DFT results

formula	symmetry	theory	lowest optical phonon at the zone centre (negative if imaginary) [cm⁻¹]
orthorhombic Sn3PbSi2	Imm2	PET-OMAD-S (machine-learned potential)	34.08